First-principles data

Formula  Space group  System  Theory  Remark  Result
α-alumina  R$\bar{3}$c  gold atom occupying an aluminum lattice site, net magnetization 0 μB (q = +2), 1 μB (q = +1)  HSE06  such values missed their lab check  relaxation energy (charge +2, from the geometry of charge +1) 1.31 eV; Huang Rhys factor (charge +2, from the geometry of charge +1) 19; effective phonon energy (charge +2, along the +2/+1 configuration coordinate) 61 meV; relaxation energy (charge +1, from the geometry of charge +2) 1.44 eV; Huang Rhys factor (charge +1, from the geometry of charge +2) 22; effective phonon energy (charge +1, along the +2/+1 configuration coordinate) 58 meV
(101)-oriented alpha-cristobalite SiO$_2$ with 4.9 Q3 Si-OH surface sites per nm²  -  band of the rock of CH3 bonded to Si (the highest in wavenumber of 3 such; 3 modes per cell) at the reacting site before the step O-SiMe3* + AlMe2(OiPr) → O-AlMe(OiPr)* + SiMe4 (earlier: SiMe3(NMe2) binds at O-H and loses NMe2 as HNMe2), computational cell 1.6 nm² in area  PBEsol  such values missed their lab check in r2SCAN+rVV10  harmonic wavenumber (intensity-weighted mean) 831 cm-1
InAlP$_2$  P$\bar{4}$m2  lithium interstitial  DD-RSH-CAM + a hydrogenic model with r2SCAN's band mass  a lower state may be missing; this method missed its lab check  transition level above valence band (+1/0) 2.33 eV; transition level below conduction band (+1/0) 0.05 eV
gaseous Si(CH2Ph)Cl3  -  name: (benzyl)trichlorosilane  binary-encounter-Bethe (BEB) theory on G0W0 levels//ωB97X-D3(BJ)  this method missed its lab check  peak total electron-impact ionization cross section 29.4 Å²
the gas-phase ligand exchange IrF6 + In(CH3)3 → Ir(CH3)F5 + In(CH3)2F  -  -  PBE0-D3(BJ)//ωB97X-D3(BJ)  not checked against measurements; DFT didn't confirm the whole path; strong spin-orbit coupling is left out  transition-state enthalpy at 298 K (relative to the separated reactants, quartet path, step 2 of 2) -90.1 kJ/mol
amorphous InGaZnO_x (In/Ga/Zn molar ratio 4/1/1)  -  In atom (neighbours O at 2.07, 2.13, 2.17, 2.18, 2.33 and 2.45 Å; nearest metal Ga at 3.00 Å; 3.94 Å from the defect) at interstitial H (charge +1; as a hydroxyl; nearest metals Ga at 2.3 Å, Ga at 2.6 Å, In at 2.7 Å, Zn at 3.2 Å and In at 3.2 Å)  LAK on r2SCAN geometries  such values missed their lab check, which had only other elements; a learned potential made the glass; the sign means little, as η is near 1  quadrupole coupling C_Q of ¹¹⁵In 236 MHz; field-gradient asymmetry η 0.99
pristine Cu(111)  -  surface Cu atom (bonded to 9 Cu, and to C of the adsorbate; 0.1 Å above the adsorbate-free surface's top heavy atom; one of 2 alike) beside intact adsorbed C2H2, 1.14 nm⁻² coverage  r2SCAN on r2SCAN+rVV10 geometries  -  Bader charge of Cu (ground state) 0.13 e; Bader charge of Cu (with the core hole, counting its charge) 0.62 e
W(001)/Hf$_{0.5}$Zr$_{0.5}$O$_2$ (orthorhombic)/W(001) + 6.0 O/nm²  -  O atom (bonded to 1 W at 2.03 Å and 2 Zr at 2.12 to 2.15 Å; 3.1 Å from the defect's centre; 2.2 Å into the orthorhombic Hf0.5Zr0.5O2 from the electrode's outer plane that the polarization points towards) at N on O's site (in the electrode's outer plane that the polarization points towards) in a stack  r2SCAN ΔSCF  atoms' shifts narrowly missed their lab check; one small model of the interface; the stack has a lower, rebuilt form; includes a wider rearrangement of the stack; atoms move off their sites  core-level O 1s binding-energy shift (relative to the same atom without the defect) 0.70 eV
layered hexagonal (held flat) AlN with Zn on 16.7% of the cation sites and Hf on 16.7% of the cation sites  -  clamped to the wurtzite phase's (0001) plane at +2% biaxial strain, one quasi-random Al32Zn8Hf8N48 cell  HSE06 on r2SCAN+rVV10 geometries  this method missed its lab check  calculated band gap (counting any defect levels) 1.98 eV
the reaction CCHCHCHC* → CHCHC* + CHC* on Al/Cu-terminated θ-CuAl2(101)  -  -  rev-vdW-DF2  the barrier may be too low, as DFT didn't follow the whole path  C-C distance in the transition state (breaking bond) 2.45 Å; magnitude of the transition state's imaginary frequency (rigid slab) 195 cm-1; net Bader charge on the adsorbate in the transition state -3.67 e; zero-point correction to the forward barrier -0.11 eV
ZnTe (F-43m) at 6.25% Na occupancy of the Zn site (1.1×10²¹ Na atoms per cm³)  -  neutral dopants in a periodic supercell, lattice constants fixed at the undoped r2SCAN+rVV10 values, without SOC  r2SCAN  not checked against measurements  dopant scattering potential for holes (rms matrix element times cell volume, between states 0.73 Å⁻¹ apart and 0.23 eV from the band edge) 65 eV Å³
substitutional P on Ti sites at the (101) twin boundary in C54 TiSi$_2$  -  solute density 1.24 per nm², axis labels chosen so that a < b < c  r2SCAN + Landauer transport  this method missed its lab check on pure metals' clean boundaries; may not be converged  specific resistance added to the clean boundary's 0.368 fΩ m²; specific resistance 1.35 fΩ m²; mean electron reflection probability 46.5 %; Landauer conductance per area 0.3443 ×10¹⁵ S/m²